First-principles data

monoclinic scandium gallium aluminum oxide (Sc<sub>2</sub>GaAlO<sub>6</sub>) (Cm, monoclinic), at a pressure of 7.5 GPa by PBE -> CBM effective mass 0.54 m0
tetragonal LiO<sub>4</sub>I (I4<sub>1</sub>/a, tetragonal) by SevenNet-0 (machine-learned potential) (remark: without LO-TO splitting) -> highest-frequency Γ mode without LO–TO splitting 748 1/cm